Computed values

rev-vdW-DF2 run on surface reaction AlH(CH3)2Cl(ads) + NiCl(ads) → Al(CH3)2Cl(ads) + NiHCl(ads) on Al-terminated Ni2Al3(10-11) (remark: this method missed its lab check; no saddle was found on the path) finished: proposed-path barrier height with the reactants adsorbed far apart as the zero of energy = 0.36 eV
RPBE//rev-vdW-DF2 run on the reaction HfCp2Cl2* + H* → HfCp2Cl* + HCl* on Si-terminated HfSi(210) (axes b < c < a) (remark: freeing the products takes more than this barrier; no saddle, and the path may rise further; a reactant or product has no intact minimum) finished: proposed-path barrier height with the reactants adsorbed far apart as the zero of energy = 1.61 eV
RPBE//rev-vdW-DF2 run on reaction Ti(CH3CH(CH3)O)2* + H* → Ti(CH3CH(CH3)O)* + CH3CH(CH3)OH* on Si/Ti-terminated C54-TiSi2(131) (axes a < b < c) (remark: no saddle was found on the path) finished: proposed-path barrier height with the reactants adsorbed far apart as the zero of energy = 1.98 eV